compound & symmetry & case & functional & remark & result \\
\hline
Sr6Sb3O2 & I4/mmm & (101) surface, 14.6 Å film & HSE & - & computed VBM–CBM gap 0.00 eV \\
LuY2Co9 & R-3m & - & r²SCAN & - & density ρ 8.449 g/cm^3; mean nearest-neighbour distance 2.494 Å; a 5.001 Å; c-axis length 24.04 Å; mean interatomic distance between cobalt and its 6 nearest neighbouring atoms 2.448 Å \\
Fe₂RhAu & P4/mmm & Cu_Au center, on 1 of 8 sublattice sites & HSE & doubtful: the cells may be in different spin or electronic states, so their differences needn't come from the stated change & density of states N(E) averaged over approximately EF ± 0.4 eV 0.335 states/eV per atom; spin polarization near the Fermi level -52.41 %; total spin moment per cell 60.93 Bohr magnetons; maximum atom-resolved spin moment 3.577 Bohr magnetons \\
La2CrAl3 & P63/mmc & (10-10) surface, 14.8 Å film & r²SCAN & - & γ_surf 1.02 J/m² \\
MgIn₉Ga₂ & P4/mmm & V_In (q = 0) center (site 3 of 4), relative to the pure elements, supercell of 24 atoms & GGA-PBEsol & - & defect formation energy 0.62 eV \\
Ba₄AgIn & P4/mmm & (1 0 1) slab, d_slab = 15.9 Å & PET-OMat-S (machine-learned potential) & - & γ_surf 0.33 J/m² \\
Ag₅Al₄ & I4/mmm & (1 1 0) slab, d_slab = 12.3 Å & r²SCAN & - & mean nearest-neighbour distance 2.766 Å; distance between the top and bottom atomic planes of the slab 10.30 Å; shortest interatomic distance d_min 2.746 Å \\
Sn₂GeS₂Se₄ & P3m1 & - & HSE06+D3(BJ) & - & computed width of the largest electronic gap close to EF 0.622 eV; computed HOMO-LUMO energy gap ΔEHL 0.622 eV \\
CsTeSe3 & P21/c & - & LDA & - & computed min. direct gap 1.106 eV \\
Fe₂GaAl & Fm-3m & V_Ga (q = 0) center, supercell size: 32 atoms & GGA-PBEsol & - & average nearest-neighbor outward relaxation at the defect site -0.221 Å; max. displacement of host atoms 0.221 Å \\
Hg₅ZnTe₆ & P3m1 & Ag_Hg center (site 3 of 5), on 1 of 15 sublattice sites & vdW-DF2 & doubtful: it includes the strain energy of another functional's geometry & substitutional energy 0.00 eV \\
Ti3Al & P63/mmc & Ge substituting for Ti, 1 in 18 & GGA-PBEsol & - & substitutional energy -0.52 eV \\